First-principles data

At the r2SCAN+rVV10 level, lead polonide (PbPo) [Fm3̄m] (temperature: 300) shows a c-axis lattice thermal conductivity at 300 K from the Boltzmann transport equation with r2SCAN of 1.77 W/(m·K).